{"formula": "AlGa2P2Sb", "sg": "Cm", "case": "+1% biaxial strain in the (100) plane", "xc": "GW (G0W0@HSE06)", "computed lowest direct bandgap [eV]": 1.773}
{"formula": "Zn2Ni3As", "sg": "R-3m", "xc": "mBEEF", "remark": "doubtful: the average over energy may be far from the value at the Fermi level itself, and can even change the other way", "DOS within ~0.2 eV of EF [states/eV per atom]": 0.539}
{"formula": "RbK2ReO4", "sg": "I-4", "case": "-1.6% biaxial strain in the (001) plane", "xc": "HSE06", "computed lowest direct bandgap [eV]": 3.450, "ΔE vs. the undeformed cell [meV per atom]": 2.097, "average in-plane stress (tensile positive) [GPa]": -1.066}
{"formula": "tetragonal Bi3Hf2Cu", "sg": "P-4m2", "xc": "HSE06", "computed bandgap [eV]": 0.00}
{"formula": "orthorhombic ordered Sn0.25Ge0.25Si0.5O2", "sg": "Cmm2", "xc": "GGA-PBEsol", "average electron effective mass [m_e]": 0.31}
{"formula": "Sc4InGaN6", "sg": "P2/m", "xc": "GGA-PBEsol", "volume [Å3/atom]": 11.1}
{"formula": "Na2TlPSe4", "sg": "I-42m", "case": "at 6 GPa", "xc": "AK13", "mean clamped-ion dielectric constant": 5.356, "static refractive index n(0) averaged over directions": 2.314, "refractive index difference ne − no": 0.100}
{"formula": "tetragonal CoMoTiHf", "sg": "P4mm", "xc": "MACE-MPA-0 (machine-learned potential)", "B0 [GPa]": 157}
{"formula": "monoclinic ordered Rb0.5K1.5ZnSe2", "sg": "Cm", "xc": "r²SCAN+D3(BJ)", "formation energy per atom [eV atom⁻¹]": -1.23}
{"formula": "orthorhombic Sn3InAg2", "sg": "Fmm2", "xc": "r²SCAN", "remark": "doubtful: the k-mesh, or the interpolation on it, may be too coarse", "mean distance to the closest neighbouring atom [angstrom]": 2.966, "unit-cell parameter a [angstrom]": 5.795, "b-axis length [angstrom]": 10.12, "lattice parameter c [angstrom]": 9.576}
{"formula": "monoclinic HgLiBr3", "sg": "C2/m", "xc": "rVV10", "remark": "without LO-TO splitting", "highest Γ-point phonon frequency [cm-1]": 271}
{"formula": "VRuRhPt", "sg": "Pmmm", "xc": "PET-OMat-S (machine-learned potential)", "wavenumber of the lowest-lying optical phonon at the Brillouin zone centre (negative if imaginary) [cm-1]": 70.33}